Computed values

When cubic AlRh3Y (space group Pm-3m) is calculated with PET-OMAD-S (machine-learned potential), the formation energy from the elements is -0.29 eV/atom.
When TiP-type ZrAs is calculated with vdW-DF-cx, the electronic density of states near the Fermi level (within about 0.2 eV) is 0.325 states/eV per atom.
When B1 CaSe (-3% (001) biaxial strain, out-of-plane dimension fixed) is calculated with TASK (remark: doubtful), the CBM effective mass is 0.37 m0.
When full-Heusler PbPd2Lu is calculated with PET-OMAD-S (machine-learned potential), the V/N is 19.0 Å³/atom.